Calculated properties

beta-PbLi (Pm-3m) was studied in r²SCAN, where its total magnetic moment per atom equals 0.00 Bohr magnetons per atom.
Within r²SCAN+rVV10, trigonal MgGe2Te3 (P-3m1) is found to have a total magnetic moment per atom of 0.00 Bohr magnetons per atom.
Within r²SCAN+D4, BiSb4Te2 (R-3m) is found to have a total magnetic moment per atom of 0.00 Bohr magnetons per atom.
trigonal Zr6Sc3C8 (P3m1) was studied in r²SCAN (remark: the magnetic order is undecided), where its total magnetic moment per atom equals 0.05 Bohr magnetons per atom.